* GB diffusion of P in bcc Mo (along the Σ5(210)[001] STGB): DFT-PBEsol (remark: the same calculation in r2SCAN missed its lab check; may depend on the cell's width) ΔE_seg (reference: most stable solute site in bulk Mo, negative = segregation favored) -2.29 eV